| Crystal | Symmetry | Case | Method | Remark | Cleavage energy E$_{cl}$ [J m⁻²] |
|---|---|---|---|---|---|
| HfVSe$_{4}$ | C2/m | atomically thin sheet, 2 layers thick | PBE+D3(BJ) | - | 0.51 |
| gamma-InSe | R3m | atomically thin sheet, 1L | PBE+D3(BJ) | - | 0.31 |
| MgSn3O4 | I4mm | sheet, 2 layers | vdW-DF-C09 | - | 0.55 |
| Zr3S4Se2 | C2/m | sheet, 2 layers | LDA | - | 0.26 |
| PtS2 | P-3m1 | sheet, 3 layers | PBE+D3(BJ) | - | 0.61 |
| Al2SeS | P63mc | sheet, 1 layer | LDA | - | 0.15 |
| 4H-CdI2 | P63mc | sheet, 2 layers | SevenNet-0+D3(BJ) (machine-learned potential) | - | 0.22 |
| rhombohedral graphite (C) | R-3m | atomically thin sheet, 2 layers thick | LDA | - | 0.16 |
| HfO2 | P-3m1 | sheet, 1 layer | LDA | - | 0.11 |
| WSeTe | Pnma | sheet, 1 layer | PET-OMAD-S+D3(BJ) (machine-learned potential) | - | 0.90 |
| Y$_{2}$C$_{2}$IBr | Cm | atomically thin sheet, 2 layers thick | PBE+D3(BJ) | doubtful | 0.31 |
| In$_{2}$SeS | R3m | atomically thin sheet, 2 layers thick | PBE+D3(BJ) | - | 0.31 |